hexagonal Sr4Pd5Zn3 (P-6m2), compare: mixture by PBEsol against the same mixture relaxed again => ΔE vs. competing-phase mixture (PBEsol) 86 meV/atom
orthorhombic Ba3Ge5 (Cmcm), compare: mixture by PBEsol against the same mixture relaxed again => ΔE vs. competing-phase mixture (PBEsol) -27 meV/atom
monoclinic La2Pd2Ge (C2/c), compare: mixture by PBEsol against the same mixture relaxed again => ΔE vs. competing-phase mixture (PBEsol) 32 meV/atom
BaCuBi (P63/mmc), compare: mixture by PBEsol against the same mixture relaxed again => ΔE vs. competing-phase mixture (PBEsol) 65 meV/atom
MoCoB (Pnma), compare: mixture by PBEsol against the same mixture relaxed again => ΔE vs. competing-phase mixture (PBEsol) -46 meV/atom
V3CAs (Cmcm), compare: mixture by PBEsol against the same mixture relaxed again => ΔE vs. competing-phase mixture (PBEsol) -21 meV/atom
Ta7Co6 mu phase, compare: mixture by PBEsol against the same mixture relaxed again => ΔE vs. competing-phase mixture (PBEsol) -129 meV/atom
cubic Hf7TiO16 (Fm-3m), compare: mixture by PBEsol against the same mixture relaxed again => ΔE vs. competing-phase mixture (PBEsol) 108 meV/atom
tetragonal Cu2InO4 (I41/a), compare: mixture by PBEsol against the same mixture relaxed again => ΔE vs. competing-phase mixture (PBEsol) 5 meV/atom
Ce4Ni3Pt (Pmm2), compare: mixture by PBEsol against the same mixture relaxed again => ΔE vs. competing-phase mixture (PBEsol) 158 meV/atom
Heusler CeCu2In, compare: mixture by PBEsol against the same mixture relaxed again => ΔE vs. competing-phase mixture (PBEsol) 7 meV/atom
rhombohedral V5Al2C3 (R-3m), compare: mixture by PBEsol against the same mixture relaxed again => ΔE vs. competing-phase mixture (PBEsol) 2 meV/atom